Relaxed structures from a DFT study of these cases:
- a Si vacancy with added 2 H near the interface of nitrided SiO2 on 4H-SiC(11-20)
- a Si vacancy near the interface of nitrided SiO2 on 4H-SiC(11-20)

They can include metastable forms and reference structures, such as a clean host or a free molecule. Learned potentials proposed many of the starting structures, and made any amorphous part.

A periodic cell (C68H6N12O60Si106, charge -2), relaxed in r2SCAN:
252
Lattice="10.6618 0 0 0 10.0772 0 0.2082 1.0451 27.3764" pbc="T T T"
Si 2.639 0.174 0.608
C 2.726 2.136 0.562
Si 0.949 2.887 0.645
Si 8.017 0.407 0.736
Si 9.953 5.391 0.69
Si 6.2 7.821 0.716
C 6.305 9.695 0.7
Si 6.269 2.859 0.789
Si 4.59 5.292 0.784
Si 0.939 7.846 0.779
N 1.008 9.61 0.846
N 7.856 2.158 0.905
N 6.216 4.612 0.893
N 0.88 4.65 0.85
N 4.624 7.045 0.9
N 10.011 7.143 0.893
C 0.043 2.134 2.132
C 8.936 4.674 2.123
C 7.209 7.177 2.144
C 3.622 9.665 2.126
Si 0.079 0.244 2.178
Si 5.379 0.27 2.207
C 5.35 2.153 2.243
Si 3.585 2.752 2.212
Si 8.913 2.783 2.184
C 3.586 4.648 2.219
Si 1.821 5.279 2.212
Si 7.166 5.29 2.204
C 1.878 7.16 2.218
Si 3.649 7.758 2.215
Si 8.983 7.805 2.186
C 8.966 9.707 2.155
Si 2.723 0.226 3.722
Si 8.072 0.255 3.745
C 2.696 2.125 3.725
C 8.066 2.159 3.749
Si 0.921 2.76 3.733
C 0.938 4.652 3.747
Si 9.824 5.291 3.738
C 9.834 7.192 3.745
Si 6.302 7.806 3.737
C 0.942 9.694 3.738
C 6.289 9.699 3.725
Si 6.273 2.775 3.772
C 6.288 4.669 3.756
Si 4.498 5.282 3.772
C 4.521 7.183 3.761
Si 0.961 7.801 3.763
Si 0.064 0.247 5.294
Si 5.398 0.248 5.283
C 0.052 2.141 5.274
C 5.384 2.144 5.286
Si 3.603 2.76 5.287
Si 8.941 2.771 5.301
C 3.607 4.649 5.288
C 8.942 4.66 5.273
Si 1.83 5.282 5.297
Si 7.166 5.293 5.302
C 1.845 7.179 5.284
C 7.18 7.186 5.26
Si 3.625 7.804 5.301
Si 8.954 7.807 5.295
C 3.618 9.694 5.261
C 8.949 9.697 5.276
C 2.719 2.141 6.818
C 8.052 2.147 6.827
Si 0.943 2.767 6.83
Si 6.274 2.773 6.837
C 0.944 4.654 6.823
C 6.28 4.66 6.826
Si 4.503 5.288 6.839
Si 9.832 5.292 6.834
C 4.511 7.183 6.819
C 9.841 7.185 6.816
Si 0.957 7.803 6.835
Si 6.288 7.808 6.816
C 0.951 9.694 6.824
C 6.281 9.698 6.804
Si 2.728 10.323 6.828
Si 8.058 10.328 6.833
C 1.859 7.182 8.345
C 7.167 7.195 8.32
C 5.385 2.142 8.351
C 10.716 2.142 8.356
Si 3.612 2.769 8.375
Si 8.938 2.772 8.383
C 3.612 4.656 8.359
C 8.941 4.66 8.361
Si 1.839 5.289 8.373
Si 7.164 5.309 8.385
Si 3.634 7.802 8.384
Si 8.945 7.8 8.374
C 3.618 9.695 8.354
C 8.948 9.695 8.357
Si 5.397 10.323 8.363
Si 10.722 10.323 8.383
C 2.717 2.141 9.905
C 8.046 2.143 9.91
Si 0.94 2.765 9.91
Si 6.27 2.788 9.898
C 0.945 4.651 9.895
C 6.276 4.656 9.898
Si 4.511 5.296 9.914
Si 9.827 5.298 9.918
C 4.518 7.185 9.902
C 9.876 7.186 9.873
Si 0.968 7.799 9.896
Si 6.316 7.787 9.946
C 0.956 9.693 9.914
C 6.282 9.698 9.879
Si 2.731 10.319 9.919
Si 8.054 10.322 9.913
C 7.272 7.135 11.301
C 10.713 2.129 11.436
C 5.38 2.18 11.413
C 3.626 4.663 11.432
Si 1.849 5.289 11.433
Si 7.165 5.355 11.447
C 1.848 7.188 11.406
Si 8.928 7.781 11.421
C 3.617 9.705 11.449
C 8.949 9.694 11.438
Si 5.392 10.363 11.4
Si 3.6 2.79 11.452
Si 8.928 2.757 11.469
C 8.936 4.633 11.45
Si 3.673 7.782 11.502
Si 10.718 10.307 11.473
H 6.116 8.75 12.922
C 6.275 9.839 12.938
C 8.029 2.13 13.041
C 2.672 2.152 13.028
Si 0.903 2.73 13.003
Si 6.254 2.801 12.98
C 0.94 4.633 12.976
C 6.278 4.674 13.027
Si 9.849 5.284 12.952
Si 4.495 5.365 13.001
C 4.453 7.156 13.013
C 9.884 7.167 12.953
Si 0.992 7.777 12.977
Si 2.712 10.339 12.996
Si 8.067 10.293 13.001
C 0.955 9.675 13.067
H 6.621 7.458 14.028
N 10.591 1.994 14.318
N 5.219 2.182 14.269
N 3.493 4.637 14.321
N 1.947 7.13 14.302
Si 1.893 5.388 14.411
Si 3.59 7.808 14.426
N 9.011 9.567 14.351
Si 5.323 10.5 14.364
Si 9.01 2.755 14.527
Si 3.64 2.902 14.452
Si 7.258 5.323 14.494
N 7.403 7.05 14.541
Si 8.961 7.792 14.452
C 3.644 9.696 14.479
Si 10.599 10.319 14.538
C 9.026 4.644 14.554
H 3.116 10.047 15.374
O 6.32 10.135 15.589
O 0.951 5.091 15.745
O 9.755 7.101 15.745
H 8.439 2.253 15.8
O 6.48 4.77 15.827
Si 10.021 5.484 15.897
O 4.143 7.328 15.908
O 3.131 2.515 15.989
O 0.438 9.902 16.081
O 4.152 4.667 17.154
Si 5.745 5.006 17.215
Si 6.394 10.001 17.154
Si 3.327 3.305 17.394
O 9.558 5.044 17.406
Si 4.65 7.568 17.399
O 7.79 9.338 17.578
O 5.856 6.532 17.725
O 5.167 9.083 17.656
Si 0.538 9.953 17.697
O 6.418 1.381 17.82
O 1.903 3.566 18.096
O 0.399 1.416 18.155
O 6.381 3.987 18.305
O 1.96 9.406 18.258
O 4.201 2.47 18.501
O 3.469 7.314 18.491
O 10.091 9.133 18.582
Si 5.806 2.543 18.723
Si 0.95 2.647 19.015
Si 9.886 5.007 18.973
Si 8.534 9.274 18.994
O 0.448 6.028 19.319
Si 2.762 8.492 19.325
O 10.33 3.526 19.461
O 7.898 8.015 19.793
O 8.636 5.478 19.912
O 8.265 10.572 19.952
O 3.93 9.331 20.069
O 6.27 2.303 20.246
O 1.82 2.15 20.29
O 1.803 7.897 20.501
Si 0.673 6.78 20.732
Si 8.446 6.856 20.757
Si 7.199 1.189 20.958
O 9.913 7.392 21.233
Si 4.56 9.773 21.477
O 6.148 10.127 21.476
Si 2.357 1.828 21.756
O 3.75 1.031 21.876
O 1.048 5.709 21.903
O 7.478 6.622 22.029
O 8.054 1.955 22.115
O 1.178 0.972 22.483
O 4.302 8.571 22.534
O 2.653 3.163 22.635
O 9.69 4.11 22.642
O 7.01 4.216 22.936
Si 8.331 3.269 23.026
Si 0.186 5.153 23.158
Si 6.851 5.795 23.285
O 5.313 6.302 23.552
Si 4.943 7.879 23.839
O 10.181 6.362 23.971
O 6.396 8.53 24.053
Si 1.03 10.842 24.078
Si 2.32 3.392 24.202
O 1.205 4.543 24.247
O 10.141 10.716 24.444
O 1.921 9.588 24.526
O 8.591 2.785 24.559
O 7.695 5.981 24.665
O 1.651 2.06 24.829
O 8.887 8.259 25.041
O 7.565 10.524 25.001
O 3.606 3.751 25.092
Si 9.102 6.659 25.118
O 4.012 8.22 25.132
Si 8.898 1.334 25.195
Si 7.433 8.936 25.196
Si 2.859 9.174 25.778
Si 4.046 3.998 26.629
O 9.543 6.128 26.579
O 6.905 8.407 26.618
O 3.4 10.496 26.612
O 9.166 1.321 26.778
O 5.601 3.481 26.827
H 0.42 3.624 26.78
O 4.118 5.628 26.843
O 1.89 8.371 26.793
H 5.974 11.089 27.187

A periodic cell (C68H6N12O60Si106, charge -2), relaxed in r2SCAN:
252
Lattice="10.6618 0 0 0 10.0772 0 0.2082 1.0451 27.3764" pbc="T T T"
Si 2.639 0.171 0.609
C 2.725 2.133 0.564
Si 0.948 2.883 0.646
Si 8.017 0.404 0.738
Si 9.953 5.388 0.693
Si 6.2 7.818 0.718
C 6.305 9.692 0.702
Si 6.268 2.855 0.79
Si 4.59 5.288 0.785
Si 0.939 7.842 0.78
N 1.007 9.607 0.848
N 7.855 2.155 0.907
N 0.879 4.647 0.852
N 6.215 4.609 0.895
N 4.624 7.042 0.901
N 10.011 7.14 0.895
C 0.042 2.13 2.133
C 8.935 4.67 2.124
C 7.208 7.173 2.145
C 3.621 9.661 2.128
Si 0.078 0.24 2.18
Si 5.379 0.266 2.209
C 5.349 2.149 2.245
Si 3.584 2.748 2.213
Si 8.912 2.779 2.186
C 3.585 4.644 2.22
Si 1.821 5.275 2.213
Si 7.165 5.286 2.205
C 1.877 7.156 2.219
Si 3.649 7.755 2.215
Si 8.982 7.801 2.188
C 8.965 9.703 2.158
Si 2.721 0.222 3.723
Si 8.071 0.251 3.747
C 2.695 2.121 3.727
Si 0.919 2.755 3.734
C 0.937 4.648 3.748
Si 9.823 5.286 3.74
C 9.833 7.188 3.747
Si 6.301 7.802 3.738
C 0.94 9.69 3.739
C 6.288 9.695 3.727
C 8.065 2.154 3.751
Si 6.272 2.771 3.774
C 6.287 4.664 3.757
Si 4.497 5.277 3.773
C 4.52 7.178 3.762
Si 0.96 7.796 3.764
Si 0.062 0.242 5.296
Si 5.397 0.243 5.286
C 0.051 2.136 5.275
C 5.383 2.139 5.287
Si 3.602 2.755 5.288
Si 8.939 2.765 5.304
C 3.606 4.644 5.289
C 8.941 4.655 5.275
Si 1.828 5.277 5.298
Si 7.165 5.288 5.303
C 1.844 7.174 5.284
C 7.179 7.181 5.261
Si 3.624 7.799 5.301
Si 8.952 7.803 5.297
C 3.616 9.689 5.263
C 8.947 9.692 5.278
C 2.717 2.136 6.818
C 8.05 2.142 6.83
Si 0.941 2.76 6.831
Si 6.272 2.766 6.839
C 0.942 4.649 6.823
C 6.278 4.654 6.826
Si 4.503 5.281 6.839
Si 9.829 5.286 6.835
C 4.51 7.177 6.819
C 9.839 7.179 6.819
Si 0.954 7.799 6.834
Si 6.287 7.804 6.817
C 0.95 9.689 6.825
C 6.279 9.692 6.808
Si 2.727 10.318 6.829
Si 8.056 10.322 6.836
C 1.855 7.176 8.344
C 7.165 7.188 8.319
C 5.383 2.134 8.351
C 10.713 2.136 8.357
Si 3.612 2.761 8.375
Si 8.934 2.765 8.389
C 3.61 4.65 8.359
C 8.938 4.653 8.362
Si 1.836 5.282 8.371
Si 7.162 5.302 8.384
Si 3.631 7.799 8.376
Si 8.942 7.797 8.376
C 3.616 9.69 8.356
C 8.946 9.691 8.36
Si 5.398 10.316 8.373
Si 10.718 10.318 8.384
C 2.714 2.137 9.904
C 8.046 2.138 9.916
Si 0.938 2.756 9.91
Si 6.263 2.772 9.905
C 0.941 4.645 9.892
C 6.272 4.645 9.895
Si 4.511 5.285 9.909
Si 9.822 5.293 9.918
C 4.516 7.179 9.901
C 9.868 7.183 9.879
Si 0.958 7.798 9.888
Si 6.321 7.787 9.944
C 0.954 9.688 9.916
C 6.283 9.689 9.884
Si 2.73 10.318 9.918
Si 8.052 10.315 9.924
C 7.264 7.115 11.299
C 10.716 2.124 11.437
C 5.374 2.167 11.411
C 3.617 4.653 11.43
Si 1.839 5.274 11.427
Si 7.169 5.338 11.435
C 1.841 7.178 11.402
Si 3.62 7.804 11.441
Si 8.916 7.785 11.431
C 3.613 9.7 11.448
C 8.944 9.69 11.446
Si 3.606 2.77 11.45
Si 8.93 2.751 11.479
C 8.939 4.63 11.45
Si 5.43 10.316 11.459
Si 10.709 10.302 11.477
H 5.48 7.518 12.851
C 2.675 2.148 13.032
C 8.051 2.143 13.049
Si 0.904 2.723 13.003
Si 6.258 2.764 12.989
C 0.938 4.628 12.972
C 6.28 4.673 13.025
Si 4.494 5.288 12.991
Si 9.847 5.287 12.953
C 4.459 7.148 12.995
C 9.891 7.169 12.956
Si 0.99 7.785 12.966
C 6.287 9.835 12.954
Si 2.716 10.338 12.997
Si 8.019 10.278 13.012
C 0.958 9.676 13.072
H 6.72 7.649 14.113
N 2.002 7.11 14.247
N 10.601 2.005 14.327
N 5.221 2.188 14.293
N 3.496 4.63 14.315
Si 5.37 10.474 14.328
Si 1.898 5.372 14.399
N 9.022 9.576 14.362
Si 9.015 2.768 14.526
Si 3.65 2.884 14.462
Si 7.258 5.354 14.49
Si 3.585 7.84 14.46
Si 8.994 7.813 14.467
C 3.655 9.702 14.48
Si 10.597 10.33 14.542
C 9.027 4.667 14.559
N 7.434 7.079 14.561
H 3.137 10.066 15.377
O 6.32 10.16 15.608
O 0.965 5.106 15.739
O 9.809 7.121 15.748
H 8.451 2.273 15.806
O 6.473 4.808 15.821
Si 10.034 5.499 15.898
O 4.178 7.33 15.905
O 3.115 2.528 15.997
O 0.452 9.911 16.084
O 4.154 4.676 17.152
Si 5.747 5.015 17.217
Si 6.397 10.013 17.163
Si 3.327 3.316 17.399
O 9.573 5.059 17.407
Si 4.66 7.578 17.412
O 7.791 9.343 17.589
O 5.856 6.537 17.745
O 5.17 9.09 17.666
Si 0.541 9.968 17.699
O 6.423 1.38 17.854
O 1.906 3.584 18.108
O 0.402 1.433 18.152
O 6.388 3.992 18.297
O 1.962 9.424 18.267
O 4.204 2.485 18.506
O 3.459 7.324 18.48
O 10.096 9.151 18.589
Si 5.808 2.554 18.734
Si 0.95 2.66 19.018
Si 9.892 5.021 18.975
Si 8.537 9.291 19.002
O 0.456 6.037 19.325
Si 2.763 8.502 19.327
O 10.33 3.539 19.464
O 7.906 8.034 19.808
O 8.64 5.495 19.909
O 8.268 10.59 19.957
O 3.939 9.331 20.07
O 1.816 2.156 20.293
O 6.272 2.327 20.261
O 1.811 7.904 20.506
Si 0.68 6.787 20.74
Si 8.453 6.868 20.762
Si 7.2 1.205 20.962
O 9.92 7.399 21.241
Si 4.563 9.78 21.478
O 6.15 10.141 21.477
Si 2.355 1.831 21.757
O 3.748 1.035 21.873
O 1.055 5.715 21.91
O 7.484 6.627 22.032
O 8.058 1.962 22.124
O 1.178 0.973 22.484
O 4.307 8.579 22.536
O 2.651 3.165 22.638
O 9.694 4.117 22.648
O 7.014 4.222 22.942
Si 8.336 3.276 23.034
Si 0.191 5.159 23.164
Si 6.855 5.802 23.288
O 5.317 6.308 23.552
Si 4.947 7.884 23.84
O 10.186 6.368 23.976
O 6.4 8.535 24.054
Si 1.03 10.843 24.079
Si 2.32 3.392 24.205
O 1.208 4.546 24.253
O 10.141 10.718 24.446
O 1.921 9.588 24.527
O 8.596 2.79 24.566
O 7.699 5.988 24.668
O 1.65 2.061 24.83
O 8.891 8.264 25.046
O 7.566 10.528 25.005
O 3.608 3.747 25.093
Si 9.105 6.663 25.122
O 4.015 8.222 25.133
Si 8.9 1.337 25.199
Si 7.435 8.94 25.199
Si 2.859 9.173 25.779
Si 4.046 3.995 26.631
O 9.543 6.127 26.581
O 6.905 8.406 26.618
O 3.4 10.495 26.613
O 9.169 1.319 26.782
O 5.601 3.478 26.829
H 0.419 3.621 26.782
O 4.117 5.624 26.844
O 1.89 8.369 26.794
H 5.974 11.086 27.189

A periodic cell (C68H6N12O60Si106, charge -1, net moment 1 μB), relaxed in r2SCAN:
252
Lattice="10.6618 0 0 0 10.0772 0 0.2082 1.0451 27.3764" pbc="T T T"
Si 2.633 0.17 0.6
C 2.721 2.132 0.56
Si 0.945 2.882 0.637
Si 8.014 0.403 0.729
Si 9.948 5.387 0.684
Si 6.195 7.817 0.712
C 6.3 9.691 0.7
Si 6.264 2.855 0.784
Si 4.585 5.288 0.779
Si 0.934 7.842 0.772
N 1.003 9.606 0.847
N 7.85 2.153 0.907
N 0.874 4.645 0.85
N 6.21 4.607 0.895
N 4.62 7.04 0.903
N 10.007 7.138 0.896
C 0.038 2.129 2.13
C 8.931 4.669 2.122
C 7.202 7.173 2.149
C 3.616 9.66 2.126
Si 0.073 0.24 2.172
Si 5.373 0.265 2.201
C 5.344 2.148 2.243
Si 3.579 2.746 2.204
Si 8.908 2.779 2.178
C 3.58 4.643 2.217
Si 1.816 5.274 2.205
Si 7.161 5.286 2.199
C 1.871 7.155 2.218
Si 3.643 7.754 2.209
Si 8.977 7.8 2.182
C 8.959 9.702 2.155
Si 2.716 0.22 3.713
Si 8.066 0.25 3.738
C 2.69 2.12 3.724
C 8.06 2.153 3.749
Si 0.914 2.754 3.725
C 0.931 4.646 3.746
Si 9.818 5.285 3.73
C 9.827 7.186 3.747
Si 6.295 7.801 3.734
C 0.935 9.689 3.738
C 6.283 9.693 3.726
Si 6.267 2.769 3.765
C 6.281 4.663 3.756
Si 4.491 5.276 3.764
C 4.514 7.177 3.763
Si 0.954 7.795 3.756
Si 0.057 0.241 5.286
Si 5.391 0.242 5.275
C 0.046 2.135 5.273
C 5.377 2.137 5.286
Si 3.595 2.753 5.279
Si 8.934 2.764 5.294
C 3.6 4.643 5.287
C 8.935 4.653 5.272
Si 1.822 5.275 5.289
Si 7.16 5.285 5.294
C 1.837 7.172 5.285
C 7.172 7.179 5.27
Si 3.616 7.798 5.292
Si 8.946 7.802 5.289
C 3.61 9.688 5.261
C 8.941 9.691 5.277
C 2.712 2.135 6.817
C 8.044 2.14 6.827
Si 0.935 2.759 6.822
Si 6.266 2.764 6.828
C 0.937 4.647 6.821
C 6.271 4.653 6.824
Si 4.493 5.278 6.83
Si 9.825 5.283 6.824
C 4.5 7.175 6.822
C 9.831 7.177 6.819
Si 0.946 7.798 6.826
Si 6.275 7.802 6.812
C 0.943 9.687 6.824
C 6.273 9.69 6.808
Si 2.719 10.318 6.818
Si 8.051 10.322 6.826
C 1.839 7.174 8.348
C 7.164 7.18 8.335
C 5.377 2.137 8.351
C 10.709 2.135 8.356
Si 3.601 2.76 8.368
Si 8.932 2.761 8.377
C 3.603 4.649 8.358
C 8.934 4.651 8.358
Si 1.826 5.279 8.364
Si 7.158 5.286 8.369
Si 3.613 7.799 8.366
Si 8.942 7.8 8.365
C 3.608 9.689 8.354
C 8.94 9.689 8.359
Si 5.385 10.322 8.353
Si 10.716 10.318 8.377
C 2.708 2.133 9.905
C 8.041 2.137 9.913
Si 0.93 2.755 9.906
Si 6.262 2.767 9.895
C 0.933 4.644 9.891
C 6.269 4.646 9.891
Si 4.498 5.278 9.903
Si 9.818 5.281 9.91
C 4.505 7.177 9.897
C 9.845 7.177 9.883
Si 0.954 7.796 9.892
Si 6.273 7.812 9.889
C 0.946 9.685 9.917
C 6.274 9.696 9.88
Si 2.721 10.316 9.911
Si 8.055 10.319 9.913
C 7.288 7.106 11.251
C 10.709 2.128 11.438
C 5.377 2.165 11.419
C 3.607 4.646 11.424
C 8.931 4.634 11.447
Si 1.829 5.27 11.428
C 1.843 7.177 11.404
Si 3.618 7.798 11.443
C 3.611 9.698 11.448
Si 5.393 10.347 11.412
Si 3.59 2.767 11.453
Si 8.926 2.752 11.473
Si 7.152 5.274 11.452
Si 8.981 7.808 11.456
C 8.942 9.699 11.45
Si 10.72 10.309 11.482
C 6.294 9.852 12.949
C 2.668 2.144 13.034
C 8.034 2.153 13.047
Si 0.894 2.724 13.012
Si 6.256 2.799 12.988
C 0.933 4.628 12.97
C 6.262 4.682 13.014
Si 4.469 5.274 12.992
Si 9.841 5.291 12.968
C 4.45 7.13 12.992
C 9.899 7.174 12.956
H 5.514 7.367 12.998
Si 0.991 7.786 12.976
Si 2.71 10.336 13.005
Si 8.084 10.324 13.032
H 6.312 8.774 13.11
C 0.958 9.676 13.074
N 2.003 7.109 14.244
N 10.588 2.001 14.322
N 5.218 2.185 14.269
N 3.481 4.62 14.312
Si 1.881 5.372 14.409
N 7.385 7.111 14.393
N 9.018 9.586 14.354
Si 5.346 10.508 14.383
Si 9.011 2.786 14.544
Si 3.634 2.883 14.47
Si 7.258 5.449 14.474
Si 3.587 7.819 14.476
Si 8.905 7.79 14.46
C 3.663 9.691 14.481
C 9.023 4.665 14.553
Si 10.596 10.324 14.559
H 3.14 10.04 15.383
O 6.341 10.158 15.596
O 0.948 5.119 15.738
O 9.789 7.14 15.735
H 8.433 2.27 15.806
O 6.46 4.837 15.777
Si 10.011 5.521 15.9
O 4.153 7.311 15.914
O 3.133 2.511 15.999
O 0.46 9.905 16.081
O 4.163 4.667 17.13
Si 5.758 5.013 17.19
Si 6.409 9.998 17.163
Si 3.338 3.312 17.407
O 9.556 5.072 17.402
Si 4.662 7.564 17.417
O 5.168 9.084 17.633
O 7.801 9.332 17.582
O 5.864 6.53 17.735
Si 0.549 9.96 17.705
O 6.421 1.373 17.83
O 0.411 1.428 18.139
O 1.91 3.577 18.094
O 6.409 3.979 18.251
O 1.972 9.411 18.256
O 4.219 2.487 18.508
O 3.467 7.314 18.486
O 10.101 9.143 18.584
Si 5.827 2.554 18.72
Si 0.95 2.658 19.01
Si 9.886 5.022 18.973
Si 8.543 9.282 19.003
O 0.452 6.035 19.32
Si 2.767 8.495 19.331
O 10.325 3.535 19.441
O 7.904 8.027 19.801
O 8.636 5.489 19.91
O 8.275 10.585 19.948
O 3.947 9.326 20.061
O 6.299 2.334 20.241
O 1.814 2.157 20.284
O 1.808 7.902 20.502
Si 0.678 6.784 20.738
Si 8.45 6.864 20.763
Si 7.211 1.205 20.957
O 9.918 7.398 21.236
Si 4.567 9.782 21.472
O 6.152 10.147 21.464
Si 2.354 1.831 21.75
O 3.749 1.038 21.857
O 1.053 5.712 21.905
O 7.481 6.627 22.032
O 8.064 1.959 22.121
O 1.178 0.97 22.476
O 4.309 8.584 22.532
O 2.647 3.164 22.63
O 9.694 4.114 22.645
O 7.013 4.219 22.937
Si 8.336 3.275 23.031
Si 0.191 5.157 23.161
Si 6.851 5.798 23.284
O 5.313 6.307 23.549
Si 4.945 7.883 23.834
O 10.185 6.366 23.974
O 6.398 8.534 24.055
Si 1.026 10.841 24.071
Si 2.317 3.39 24.197
O 1.208 4.545 24.252
O 10.138 10.716 24.441
O 1.914 9.585 24.524
O 8.592 2.789 24.565
O 7.694 5.985 24.666
O 1.649 2.057 24.824
O 8.89 8.261 25.048
O 7.563 10.525 25.013
O 3.606 3.743 25.088
Si 9.101 6.66 25.114
O 4.012 8.22 25.13
Si 8.898 1.335 25.193
Si 7.435 8.936 25.197
Si 2.855 9.17 25.77
Si 4.043 3.993 26.621
O 9.537 6.124 26.578
O 6.906 8.401 26.62
O 3.396 10.49 26.612
O 9.169 1.32 26.78
O 5.596 3.475 26.828
H 0.412 3.618 26.777
O 4.112 5.622 26.842
O 1.89 8.367 26.793
H 5.97 11.083 27.186
